Computed values

Ti2ZnN (P63/mmc), plane: (0 0 1), along: 1 0 0 by r2SCAN → ideal strength τ_max for (001)[100] shear 6.8 GPa, shear strain at peak stress 10 %